First-principles data

formula; space group; case; functional; remark; threshold displacement energy (for any lasting damage) [eV]; threshold displacement energy (for a Frenkel pair, not necessarily of the struck atom) [eV]
gallium monoarsenide; F4̄3m; knocked-on arsenic atom, T = 0 K, 144 atoms, CN = 4 (Ga), initial velocity along [-0.2 -1 -0.57], 29° off the PKA→bonded neighbor vector, impact parameter b = 1.2 Å to Ga 2.1 Å ahead; r²SCAN molecular dynamics; not checked against measurements; 21.6; 23.7